Simulation summary

crystal  symmetry  method  r2SCAN high-frequency relative permittivity
HfZnN2  P63mc  DFT (r2SCAN)  7.40
Cu2PbO2  C2/c  DFT (r2SCAN)  7.99
ScAl(OH)6  R3  DFT (r2SCAN)  2.92
TaCuRb2S4  Fddd  DFT (r2SCAN)  4.02
PaO2Cl  P-3m1  DFT (r2SCAN)  4.67
Na2Zn(PO4)(OH)  P21/c  DFT (r2SCAN)  2.48
Cu4PbCs2S4  C2/m  DFT (r2SCAN)  7.27
GaHfS3  P3m1  DFT (r2SCAN)  6.85
Tl2HgS2  C2/m  DFT (r2SCAN)  9.64
LiPO3  C2/c  DFT (r2SCAN)  2.53
RbPO3  Cc  DFT (r2SCAN)  2.16
La2BrCl2  C2/m  DFT (r2SCAN)  9.05
Al8SrBaTe14  Pm  DFT (r2SCAN)  6.72
MgSiF6  R-3  DFT (r2SCAN)  1.89
CdMg3S4  P-43m  DFT (r2SCAN)  4.14
Te6ICl2  C2/m  DFT (r2SCAN)  10.11